Simulation summary

With PBE0-D3(BJ)/SMD//B3LYP-D4 with 12 explicit outer waters, we obtain for the aqueous equilibrium [Zn(C3H4N2)(H2O)5]²⁺ + C3H4N2 ⇌ [Zn(C3H4N2)2(H2O)4]²⁺ + H2O (ligand, in any protonation state: imidazole) (remark: the same calculation in ωB97M-V/SMD missed its lab check; the method's mean absolute error on like measurements is 2.2 log units) a log₁₀ K_bind (25 °C) of 3.4.

With ωB97M-V/C-PCM//B3LYP-D4 with no outer waters, we obtain for the aqueous ligand substitution [SnCl4(H2O)2] + Cl⁻ → [SnCl5(H2O)]⁻ + H2O (remark: the same calculation in ωB97M-V/SMD missed its lab check) a log₁₀ K_bind (25 °C) of 8.9.

With ωB97M-V/C-PCM//B3LYP-D4 with no outer waters, we obtain for the formation of [Ga(C2H3N3)(H2O)5]³⁺ from [Ga(H2O)6]³⁺ and C2H3N3 in water with loss of H2O (ligand, in any protonation state: 1,2,4-triazole) (remark: the same calculation in ωB97M-V/SMD missed its lab check) a log₁₀ K_bind (25 °C) of 5.8.

Calculations on the conversion of [Ru(H2O)6]²⁺ to the neutral complex [Ru(SO4)(H2O)5] in aqueous solution by uptake of SO4²⁻ and loss of H2O (ligand, in any protonation state: sulfate) with r2SCAN-D4/SMD//B3LYP-D4 with 12 explicit outer waters (remark: the same calculation in ωB97M-V/SMD missed its lab check; the method's mean absolute error on like measurements is 1.9 log units; a structure keeps a stray imaginary mode) yield a log₁₀ K_bind (25 °C) of 5.1.